Crystal  Symmetry  System  Functional  Remark  Result
tetragonal IrFeYSi2  I-4m2, tetragonal  -2% biaxial strain in the (001) plane  MACE-MPA-0 (machine-learned potential)  -  E(ε) − E(0) 10.68 meV atom⁻¹; average in-plane stress (tensile positive) -5.453 GPa
orthorhombic NbTaZr2Ge2  Immm, orthorhombic  -2.4% biaxial strain in the (001) plane  PET-OMAD-S (machine-learned potential)  -  E(ε) − E(0) 19.46 meV atom⁻¹; average in-plane stress (tensile positive) -7.453 GPa
rhombohedral CuScO2  -  +4.5% biaxial strain in the (0001) plane, other dimensions held  CHGNet 0.3.0 (machine-learned potential)  -  E(ε) − E(0) 34.06 meV atom⁻¹; average in-plane stress (tensile positive) 8.756 GPa
alpha-PbO2-type germanium oxide  Pbcn, orthorhombic  -3% biaxial strain in the (010) plane  SevenNet-0 (machine-learned potential)  -  E(ε) − E(0) 21.91 meV atom⁻¹; average in-plane stress (tensile positive) -12.55 GPa
orthorhombic Sn4Ge3Si3  Imm2, orthorhombic  -4.5% biaxial strain in the (001) plane, other dimensions held  GFN1-xTB (tight binding)  -  E(ε) − E(0) 56.62 meV atom⁻¹; average in-plane stress (tensile positive) -8.306 GPa
trigonal ZrNb2SeTe5  P3m1, trigonal  +2.4% biaxial strain in the (0001) plane, other dimensions held  r2SCAN+D3(BJ)  doubtful  E(ε) − E(0) 10.68 meV atom⁻¹
trigonal Cu2SrGeS4  P3221, trigonal  +4.5% uniaxial strain along [11-20]  SevenNet-l3i5 (machine-learned potential)  -  E(ε) − E(0) 7.802 meV atom⁻¹; uniaxial stress σ (positive in tension) 2.636 GPa
tetragonal Sc2OS2  P4/nmm, tetragonal  +1.2% biaxial strain in the (001) plane  r²SCAN  -  E(ε) − E(0) 3.238 meV atom⁻¹; average in-plane stress (tensile positive) 2.509 GPa
cubic Ag15P4S16Cl3  I-43d, cubic  +1.5% biaxial strain in the (110) plane  r²SCAN  doubtful: the cells may differ in a second way, such as a distortion that only some of them made, so their differences needn't come from the stated change  E(ε) − E(0) 0.513 meV atom⁻¹; average in-plane stress (tensile positive) 0.527 GPa
SiO2  P21/c  -2% biaxial strain in the (001) plane  GGA-PBEsol  -  E(ε) − E(0) 1.344 meV atom⁻¹; average in-plane stress (tensile positive) -0.741 GPa
tetragonal NiMnCoFe3  P4mm, tetragonal  +1.6% biaxial strain in the (001) plane  MEAM (force field)  -  E(ε) − E(0) 2.577 meV atom⁻¹; average in-plane stress (tensile positive) 2.252 GPa
Pd2Pb  P63/mmc  +2% biaxial strain in the (0001) plane, other dimensions held  EAM (force field)  -  E(ε) − E(0) 10.44 meV atom⁻¹; average in-plane stress (tensile positive) 4.016 GPa